Calculated properties

With GGA-PBEsol, we obtain for intergranular diffusion of Ru along the Σ5 (210)[001] symmetrical tilt boundary in fcc Rh (remark: the same calculation in r2SCAN missed its lab check; not relaxed in its magnetic state) a relative stability of the Ru_Rh–V_Rh pair (energy above the most stable Ru state there) of 1.26 eV.